DFT results

According to r²SCAN, the recoil ejection of O from the surface of rearranged form of fluorinated β-Ga2O3(010), with terminal F and bridging F (PKA: O with 4 O–Ga bonds to the surface, depth from topmost atom: 3.01 Å, direction: outward normal, cell: 1.37 nm², temperature: 0 K) has a mean length of its O-Ga bonds to the surface (before the kick) of 2.01 Å, a Bader charge of the kicked O (before the kick) of -1.30 e and a mean Bader charge of the Ga bonded to it (before the kick) of 1.99 e.